Simulation summary

polar orthorhombic HfO2 [Pca21], La on the Hf site, charge +2, spin 3/2, about C1 symmetry, nucleus: La with 8 O at 2.28 to 2.95 Å, part of the defect, 4.67 Å from the atom with the most spin; PBEsol on HSE06 geometries (remark: a lower, rearranged state exists; the ground state is unsure; the defect's images may have set the spin's place; the electron may be partly the host's own); N↑ − N↓ in the atom's Voronoi cell 0.052 electrons
rutile SnO2, Hg on the Sn site, charge 0, spin 1, about D2h symmetry, nucleus: Hg with 6 O at 2.13 to 2.17 Å, part of the defect and with the most spin; r²SCAN on HSE06 geometries; N↑ − N↓ in the atom's Voronoi cell 0.440 electrons